Calculations on TiCrN<sub>2</sub> (titanium chromium nitride) in No. 123 (at the lattice parameters of TiMoN<sub>2</sub>) with revTPSS yield a DOS within ~0.2 eV of E<sub>F</sub> of 0.350 states/eV per atom, an average v<sub>F</sub> of 5.404 10⁵ m/s, an electron spin polarization in an energy window around E<sub>F</sub> of -16.96 % and a maximum spin magnetic moment on a single atom of 2.566 μ_B. Calculations on a 2D form of HfS<sub>2</sub>Se<sub>2</sub>Sn with GGA-PBEsol yield a DOS within ~0.2 eV of E<sub>F</sub> of 0.142 states/eV per atom. Calculations on AlGa<sub>2</sub>N<sub>2</sub>Sb in No. 156 with MS2 yield a DOS within ~0.2 eV of E<sub>F</sub> of 0.180 states/eV per atom. Calculations on NbTiSi<sub>4</sub> (niobium titanium silicide) in No. 22 (at the lattice parameters of HfTiSi<sub>4</sub>) with optB88-vdW yield a DOS within ~0.2 eV of E<sub>F</sub> of 0.274 states/eV per atom. With LDA, we obtain for the Ag-In-Au compound AgIn<sub>2</sub>Au in No. 65 a DOS within ~0.2 eV of E<sub>F</sub> of 0.288 states/eV per atom and an average v<sub>F</sub> of 10.43 10⁵ m/s. Calculations on the Ta-Nb-Mo compound TaNbMo<sub>2</sub> in No. 12 with LDA yield a DOS within ~0.2 eV of E<sub>F</sub> of 0.647 states/eV per atom and an average v<sub>F</sub> of 6.759 10⁵ m/s. Calculations on the Mg-Pd compound MgPd<sub>3</sub> in No. 65 ([001] axis strained uniaxially by -1.2%) with GGA-PBE (remark: doubtful: the average over energy may be far from the value at the Fermi level itself, and can even change the other way) yield a DOS within ~0.2 eV of E<sub>F</sub> of 0.699 states/eV per atom and an average v<sub>F</sub> of 4.148 10⁵ m/s. Calculations on a 2D form of copper(II) oxide (CuO) (at the lattice parameters of SnO) with GGA-PBEsol yield a DOS within ~0.2 eV of E<sub>F</sub> of 1.248 states/eV per atom. With r²SCAN, we obtain for TiSnTaS6 in P3m1 (-1% biaxial strain in the (0001) plane) a DOS within ~0.2 eV of E<sub>F</sub> of 0.254 states/eV per atom. Calculations on BaWSb<sub>2</sub> (barium tungsten antimonide) in No. 139 with r²SCAN (remark: doubtful) yield a DOS within ~0.2 eV of E<sub>F</sub> of 0.352 states/eV per atom. With revTPSS, we obtain for ZrRuSi in P-62m a DOS within ~0.2 eV of E<sub>F</sub> of 0.454 states/eV per atom. With GGA-PBEsol, we obtain for TbSnAs in P-6m2 a DOS within ~0.2 eV of E<sub>F</sub> of 3.005 states/eV per atom, an average v<sub>F</sub> of 1.136 10⁵ m/s, an electron spin polarization in an energy window around E<sub>F</sub> of -86.81 % and a maximum spin magnetic moment on a single atom of 5.613 μ_B. With GGA-PBE, we obtain for Mo5Ag in P2/m (+2% uniaxial strain along [001]) a DOS within ~0.2 eV of E<sub>F</sub> of 0.675 states/eV per atom, a strain energy E<sub>s</sub> of 2.871 meV atom⁻¹ and a uniaxial normal stress (compression negative) of 2.769 GPa. With PBE+D4, we obtain for BrHg<sub>2</sub>P in No. 160 (-1.5% biaxial strain parallel to (0001)) a DOS within ~0.2 eV of E<sub>F</sub> of 0.140 states/eV per atom. With LDA+SOC, we obtain for AuC<sub>6</sub> (gold carbide) in No. 191 a DOS within ~0.2 eV of E<sub>F</sub> of 0.207 states/eV per atom. With LDA, we obtain for Cu<sub>2</sub>TlSe<sub>2</sub> (copper thallium selenide) in No. 139 a DOS within ~0.2 eV of E<sub>F</sub> of 0.431 states/eV per atom.